{"compound": "monoclinic HfO2", "space_group": "P21/c", "system": "As on Hf's site, net spin 0 μB at charge -3 and 1 μB at charge -4", "method": "DD-r²SCAN", "remark": "one charge is never the lowest (negative U); the same atoms are lower as another defect; it has rearranged away from the named sites", "mass-weighted displacement ΔQ between charge states -3 and -4 [amu^½ Å]": 11.95, "largest atomic displacement between the -3 and -4 charge states [Å]": 1.32}